Computed values

[PET-OMat-S (machine-learned potential)] LaNiBi [P6_3/mmc]: bulk modulus K = 71 GPa